First-principles data

| Compound | Space group | System | Theory | Volume per atom [Å^3/atom] |
|---|---|---|---|---|
| hexagonal SnC | #186 | uniaxial strain ε = +3% along [1-100] | PET-OMat-S (machine-learned potential) | 16.7 |
| Cd2Zn6S6TeSe | Pm | +3% biaxial strain in the (100) plane | Stillinger-Weber (force field) | 23.3 |